According to r2SCAN+rVV10, Li$_{2}$MgCl$_{4}$ (space group Imma, No. 74) has an atomic volume of 19.8 Å³/atom.

At the r2SCAN+rVV10 level, Na$_{2}$Sr$_{4}$Zn$_{5}$Si$_{5}$ (space group R3m, No. 160) shows an atomic volume of 22.9 Å³/atom.

According to r2SCAN, GdBiV6O18 (space group P1) has an atomic volume of 15.2 Å³/atom.

At the r2SCAN+rVV10 level, ZnNb$_{5}$S$_{12}$ (space group P2/c, No. 13) shows an atomic volume of 19.9 Å³/atom.